formula  space group  case  method  remark  result
monoclinic CdHg₃Sn₂Si₂P₈  C2  -  PET-OMAD-S (machine-learned potential)  -  formation energy -0.03 eV/atom
monoclinic C₂H₉N₄Se₄P  Cc  -  rVV10  -  formation energy -0.12 eV/atom
orthorhombic TiTaCu₅Pt  Pmm2  -  MS-PBEl  -  density of states within about 0.2 eV of the Fermi level 0.675 states/eV per atom
Sn7Ge6Si  R3m  -  PET-MAD-S 1.6 (machine-learned potential)  -  elastic constant C44 23.08 GPa; Poisson's ratio (Hill average) 0.284; Vickers hardness (empirical estimate) 3.837 GPa; longitudinal speed of sound in a polycrystal 3.978 km/s; transverse speed of sound in a polycrystal 2.184 km/s; elastic Debye temperature 236.4 K
triclinic PdPtNi₂Si₄  P1  P1 chemical order, 33% hetero-pairs  HSE  -  density of states within about 0.4 eV of the Fermi level 0.235 states/eV per atom
trigonal RaMgPH  P3m1  -  r²SCAN+SOC  -  electron effective mass 0.39 m_e
Mn4FeAl5  P4/mmm  -  PET-OMat-S (machine-learned potential)  doubtful: it relaxed to a cell whose proportions differ from the given one's by over 8%  shear modulus (Hill average) 79.73 GPa; Young's modulus (Hill average) 201.5 GPa; elastic constant C11 281.8 GPa; elastic constant C12 74.38 GPa; elastic constant C13 110.8 GPa; elastic constant C33 157.4 GPa
NaBCl4  Cmcm  -  GGA-PBEsol  -  electron effective mass 0.45 m_e
orthorhombic CsInTe  Cmcm  -  MS0  -  volume 43.4 Å³/atom
monoclinic C₂H₈N₆NiS₂  P2₁/c  -  r²SCAN+rVV10  -  electron effective mass 2.70 m_e
monoclinic mercuric molybdate  C2/c  -  GGA-PBEsol  -  formation energy -1.51 eV/atom
rhombohedral Pd₃Pt₂Ni₃  R3m  -  EAM (force field)  without LO-TO splitting  highest zone-center phonon 255 cm-1